Computed values

AlInP2 (No. 156), P3m1-type order, 17% pairs of dissimilar atoms by PET-MAD-S 1.6 (machine-learned potential) → volume 23.1 Å^3/atom
In2Ni3PBr (No. 160), ε_biax = -2% in the (0001) plane by DFT (PBEsol) → volume 15.9 Å^3/atom